First-principles data

- Mg segregated to the coincidence interface between Mo(001) and TiN(001), one impurity atom per 0.79 nm², near-coincidence match of 8:9 surface cells, in-plane rotation 45°, misfit accommodated by straining TiN -0.7% and -0.7%: PBEsol (remark: the same calculation in r2SCAN missed its lab check; an idealized interface, with no sites tried inside the TiN) Rice-Wang change in work of separation per solute atom, solute on the Mo fracture surface (negative if embrittling) -1.40 eV
- β-silicon nitride, interstitial O, most stable configuration on the diffusion path: HSE06 (remark: not checked against measurements) relaxation volume ΔV<sub>rel</sub> of the 0 charge state 2.6 Å^3
- bare Ru(0001), methoxo(methyl)bis(methylcyclopentadienyl)hafnium adsorbed on a full inhibitor layer of butylphosphonic acid (bound by BuPO3H2 → PC4H10O3* + ½ H2; 5.7 per nm²), less one molecule per cell,, 1.57 nm² cell, gas at 10 Pa: transition-state theory on r2SCAN+rVV10 (remark: not checked against measurements; the reference layer relaxed to a lower form; with estimated vibrations) lg θ<sub>eq</sub> for molecular adsorption at 250 °C, with no reactions considered -8.6
- cubic diamond (carbon), substitutional Cu atom, charge -2, spin 1/2, about Cs symmetry, nucleus: Cu with 6 C at 1.78 to 2.49 Å, part of the defect and with the most spin: HSE06 (remark: not checked against measurements) ⁶³Cu NQCC (eQV_zz/h) -144 MHz, electric field gradient asymmetry parameter 0.16
- Hf<sub>0.5</sub>Zr<sub>0.5</sub>O<sub>2</sub> + 6.25 at.% Ge (cation basis), orthorhombic Pbca, antipolar, Hf<sub>15</sub>Zr<sub>15</sub>Ge<sub>2</sub>O<sub>64</sub> SQS supercell, one configuration, matched to the polar phase's (001) plane at +3% biaxial strain, own lowest-energy orientation: PBEsol (remark: not checked against measurements) shortest lattice parameter of the pseudocubic cell 4.869 Å, intermediate pseudocubic lattice parameter 5.165 Å, largest of the three pseudocubic cell lengths 5.425 Å
- β-ZrF4(-111), reaction Zr* + F* + Sn(acac)2(g) → Zr(acac)* + SnF(acac)(g) at a top Zr atom (originally bonded to 6 F), 1.80 nm² cell: rev-vdW-DF2//r2SCAN+rVV10 (remark: not checked against measurements) reaction energy of the ligand's uptake -0.51 eV
- 1,2,4-triazole adsorbed on bare Mo(110), undissociated, 0.89 molecules/nm²: vdW-DF2 shortest bond from adsorbate N to surface Mo 2.23 Å
- asymmetric (2 -1 2)/(1 3 -4) GB with 103° misorientation in MnP-type RhSi: PBEsol (remark: not checked against measurements) E<sub>GB</sub> 1.17 J/m²
- one Ag atom on free-standing monolayer h-BN with a single B vacancy, at 2% biaxial tension: HSE06+rVV10 on r2SCAN+rVV10 geometries (remark: not checked against measurements; assumes that the spin changes freely; leaving the opening costs more) permeation barrier across the sheet, referenced to the landing site 1.30 eV
- reaction Ru(CH3C(CH2)C(CH2)CH2)* → Ru* + CH3C(CH2)C(CH2)CH2* on Ru/Si-terminated CsCl-type RuSi(110): harmonic transition-state theory on RPBE//rev-vdW-DF2 (remark: a much lower path may exist; DFT didn't follow the whole path) log10 k<sub>fwd</sub> (s⁻¹) at 200 °C -17.0, log10 k<sub>fwd</sub> (s⁻¹) at 300 °C -11.6, log10 k<sub>fwd</sub> (s⁻¹) at 400 °C -7.8, log10 k<sub>b</sub> (s⁻¹ per site, unit coverages) at 300 °C 1.6
- zinc-blende GaP (F-43m), B on P's site: DD-RSH-CAM (remark: may be too deep) zero-phonon energy for electron capture at a centre of charge -1 1.56 eV, relaxation energy for electron capture in charge state -1 0.25 eV, avg. phonon energy (e⁻ capture at q = -1) 44 meV, lower bound on the Huang–Rhys factor S for electron capture in charge state -1 5.6, classical electron capture barrier for charge state -1 1.75 eV, PL peak position for radiative electron capture by the -1 charge state 1.31 eV
- reaction Ni(iPr-amd)2* → Ni(CH3CH(CH3)NC(CH3)NC(CH3)CH3)(iPr-amd)* + H* on Al/Ni-terminated NiAl(110) precovered with 0.6 iPr-amd per nm², 1.64 nm² cell, iPr-amd: N,N'-diisopropylacetamidinate: rev-vdW-DF2 (remark: this method missed its lab check on clean surfaces' barriers) E<sub>a</sub> from the adsorbed reactant 1.13 eV, transition-state energy relative to the gas-phase reactant 0.03 eV
- ScAl7N8 (Cm), B on N's site, an ordered alloy, on the 2a site with 4 Al neighbours at a mean 1.94 Å: r2SCAN shortest B–N separation, defect charge +4 1.48 Å, B dopant offset from the lattice site at q = +4 1.91 Å, shortest B–N separation, defect charge +3 1.41 Å, B dopant offset from the lattice site at q = +3 0.74 Å
- pair of neutral Br and Sn atoms in vacuum, lowest-lying state found, central collision (b = 0), energy in the centre-of-mass frame: scalar-relativistic MP2 (remark: not checked against measurements) r<sub>min</sub> at 1000 eV 0.673 Å, r<sub>min</sub> at 3000 eV 0.4743 Å
- β-ZrF4(100), top Zr atom (originally bonded to 6 F) carrying 1 NMe2 (the surface has 1 F fewer), 1.54 nm² cell: r2SCAN+rVV10 QTAIM charge of the Zr atom 2.70 e, Σq_Bader over the ligands -0.33 e, outward shift of the Zr atom 0.04 Å, shortest Zr-surface bond distance, d<sub>min</sub> 2.06 Å, residual coordination number of the Zr atom to the surface 5
- orthorhombic calcium monosilicide (#63), interstitial Ca: r2SCAN + transition-state theory with r2SCAN vibrations (remark: this method missed its lab check on diffusion in compounds; uses lower magnetic states in which it wasn't relaxed) log10 of the defect diffusion coefficient along the c axis in cm²/s at 300 °C -12.3
- TiN (Fm-3m), F on N's site at the coherent twin boundary through the cations on (111): r2SCAN Bader charge of F at the site nearest the fault plane -0.89 e, shortest interatomic distance from F at the site adjacent to the fault plane (closest site) 2.238 Å, Bader charge of F far from the fault -0.90 e, nearest-neighbor distance of F far from the fault 2.31 Å, relaxation volume far from the fault 4.3 Å^3
- the gas-phase dissociative electron attachment e⁻ + C2H6 → C2H5⁻ + H, parent molecule: ethane: PBE0-D3(BJ)//ωB97X-D3(BJ) (remark: not checked against measurements) thermodynamic threshold energy at 0 K 4.51 eV
- amorphous In-Zn-O with In:Zn = 2:1, In atom (neighbours O at 2.08, 2.15, 2.18, 2.22, 2.29 and 2.34 Å; nearest metal In at 3.23 Å; 3.3 Å from the defect) at an O vacancy (charge +2; the missing O was bonded to 3 In and 1 Zn; nearest metals Zn at 1.9 Å, In at 2.1 Å, In at 2.4 Å, In at 2.9 Å and In at 3.3 Å): r2SCAN (remark: not checked against measurements; a learned potential made the glass; includes a lasting rearrangement of the glass; without the cell's charged background, about 0.2 eV higher per unit of positive charge; with the core hole its sign may differ) In 1s binding energy shift in the initial-state approximation, relative to the In mean in the pristine film 0.42 eV, initial-state In 1s core-level binding energy shift relative to the same atom in the defect-free structure 0.38 eV
- the aqueous cleavage of the In-O bond of In(OH)2(H2O)-OSn(OH)3 (a cluster model of an oxide of In, Ga, Zn or Sn, such as IGZO or ITO) by H2O2 (keeping its O-O bond), 3 further explicit waters, etchant at 1 mol/L, a path on which the metal first binds the new group: r2SCAN-D4/SMD//B3LYP-D4 (remark: this method missed its lab check; includes the metal's uptake of water; the metal may hold too few waters; forms with a further bridge, which can be much lower, were left out) ΔG of the product complex vs. separated reactants (25 °C) -65.8 kJ/mol
- NiSi(010) (clean surface, Pnma indexing, b = shortest axis), C atom (in CH3AlCl; bonded to 3 H and Al) of reacted AlMe2Cl (split into CH3AlCl (on Ni and Si) and CH3 (on Si)), adsorbed at an areal density of 0.89/nm²: PBEsol ΔSCF on r2SCAN+rVV10 geometries (remark: not checked against measurements; the thin slab distorts; the surface is metastable, as it has a lower form; other products may be lower) C 1s binding energy shift relative to C bonded to 3 H and Al in gas-phase AlMe2Cl, with the work function of the adsorbate-free surface added -1.80 eV
- AlH(CH<sub>3</sub>)F* → AlHF* + CH<sub>3</sub>* on Al/Ir-terminated IrAl(110): harmonic transition-state theory on optB88-vdW//rev-vdW-DF2 (remark: the same calculation in rev-vdW-DF2 missed its lab check on barriers; a bond is so stretched that an adsorbate may be little more than its pieces) log10 k<sub>fwd</sub> (s⁻¹) at 200 °C 1.8, log10 k<sub>fwd</sub> (s⁻¹) at 300 °C 3.7, log10 k<sub>fwd</sub> (s⁻¹) at 400 °C 5.0, log10 k<sub>b</sub> (s⁻¹ per site, unit coverages) at 300 °C 6.0
- (2×2) phase of fcc-site O on Ir(111) at 1/4 ML coverage, C atom (in CH3Al; bonded to 3 H and Al) of reacted AlHMe2 (split into CH3Al (on Ir and O), H (on Ir) and CH3 (on O)), adsorbed at an areal density of 0.98/nm²: RPBE ΔSCF on r2SCAN+rVV10 geometries (remark: not checked against measurements; other products may be lower) core-level C 1s binding-energy shift (relative to C bonded to 3 H and Al in gaseous AlHMe2, after adding the adsorbate-free surface's work function) -1.00 eV
- dissociative ionization of gaseous RuCl₃(OH) by electron impact to give RuCl₃ + OH⁺ + 2 e⁻: CCSD(T)//ωB97X-D3(BJ) (remark: not checked against measurements; some of this molecule's thresholds have a large triples correction) thermodynamic threshold energy at 0 K 15.58 eV
- low-density amorphous InGaZnO<sub>4</sub> (4.75 g/cm³), O atom (bonded to 1 In, 1 Ga and 2 Zn; 3.04 Å from the defect) at an O vacancy holding two H (charge +2; as one H on metal and a hydroxyl; the missing O was bonded to 2 In and 1 Ga; nearest metals Ga at 1.7 Å, In at 2.0 Å, In at 2.3 Å, In at 3.6 Å and Zn at 4.6 Å): LAK on r2SCAN geometries (remark: such values missed their lab check; a learned potential made the glass) nuclear quadrupole coupling constant C_Q of ¹⁷O -2.80 MHz
- hydroxylated (-111) face of monoclinic-phase ZrO<sub>2</sub> with bridge-bonded OH at an areal density of 4.5 nm⁻², band of the bend of OH bonded to two Zr (the lower in wavenumber of 2 such; 3 modes per cell), supercell cross-section 1.3 nm²: PBEsol (remark: such values missed their lab check in r2SCAN+rVV10) harmonic vibrational frequency (intensity-weighted average) 704 cm-1
- amorphous In-Ga-Zn oxide (In:Ga:Zn = 1:1:2), O atom (neighbours Ga at 1.85 Å (which has 4 O), Zn at 1.96 Å (4 O), Zn at 2.06 Å (4 O), In at 2.27 Å (6 O); 2.86 Å from the defect) at an O vacancy (charge +2; the missing O was bonded to 1 In, 1 Ga and 2 Zn; nearest metals Zn at 2.4 Å, In at 2.4 Å, Zn at 2.6 Å, Ga at 2.8 Å and Ga at 3.6 Å): r2SCAN (remark: such values missed their lab check; a learned potential made the glass; includes a lasting rearrangement of the glass) nuclear quadrupole coupling constant C_Q of ¹⁷O -2.27 MHz, quadrupolar asymmetry parameter η<sub>Q</sub> 0.69
- otherwise H-terminated InN(0001), reaction NH3(g) + CH3* → NH2* + CH4(g) (exchange with a surface group; the molecule's H atom bonds to the surface group's C atom, and the rest of the molecule stays on the surface) at a surface In atom, H adatoms at 0.75 per surface atom, one of them on an adjacent In, 1.30 nm² cell: r2SCAN+rVV10 q<sub>B</sub>(reacting In, TS) 1.55 e, q<sub>B</sub>(reacting C, TS) -0.41 e, q<sub>B</sub>(reacting N, TS) -1.22 e, q<sub>B</sub>(reacting H, TS) 0.35 e
- amorphous SiO<sub>2</sub> with 4.1×10¹⁴ OH/cm², reaction O-H* + SiHCl3 → O-SiHCl2* + HCl, simulation cell cross-section 1.45 nm²: HSE06-D3(BJ)//r2SCAN+rVV10 (remark: not checked against measurements; one patch of a glass that a learned potential made; the reference surface relaxed to a lower form; the slab has a lower form) reaction energy with the products still adsorbed, referenced to the separated reactants -0.75 eV, reaction energy from the separated reactants to the separated products -0.36 eV, E<sub>des</sub> of the gaseous product 0.39 eV
- aluminum nitride (#186), ordered alloy with yttrium at a site fraction x = 1/8 on the aluminum sublattice, wurtzite, charge-neutral Al<sub>7</sub>YN<sub>8</sub> supercell, space group P3m1, uniaxial tension along [0001], other stress components relaxed: r2SCAN shortest interatomic distance d(Al–N) at the highest stress for pairs that were neighbours before straining 1.88 Å, max. Al-N interatomic distance at max. stress (zero-strain neighbor list) 2.32 Å, shortest interatomic distance d(Y–N) at the highest stress for pairs that were neighbours before straining 2.18 Å, max. Y-N interatomic distance at max. stress (zero-strain neighbor list) 2.34 Å
- hydroxylated α-Al<sub>2</sub>O<sub>3</sub>(0001) (15.3 bridging OH/nm²), Hf atom (in H2HfO2; bonded to 2 O, and to 3 O of the surface) of the adsorbed product of the step O-H* + O-Hf(OH)3* → (O)2Hf(OH)2* + H2O (earlier: HfCl4 binds at O-H and loses Cl as HCl, then H2O replaces the grafted group's Cl with OH, releasing HCl (three times)), adsorbed at an areal density of 0.73/nm²: r2SCAN+rVV10 (remark: the product may have lower forms) shortest Hf–O bond 1.96 Å, largest bonded Hf–O distance 2.00 Å, min. Hf-O bond length (to surface) 1.95 Å, largest Hf(adsorbate)–O(surface) bond distance 2.33 Å, height along the surface normal, measured from the adsorbate-free slab's topmost heavy atom 1.4 Å
- methyl-terminated OSG (SiCOH) with Me/Si ≈ 0.33 (Si<sub>30</sub>C<sub>10</sub>O<sub>55</sub>H<sub>30</sub> cell), reaction Si-O + HF → Si-F + H-O of one molecule with one Si-O bond, lowest obtained in a survey of bonds of the same type: r2SCAN on r2SCAN+rVV10 geometries (remark: the same calculation in r2SCAN+rVV10 missed its lab check on reaction energies; the glass is a bond-switching model) Δ<sub>r</sub>E relative to the infinitely separated molecule and glass, negative if exoergic -0.92 eV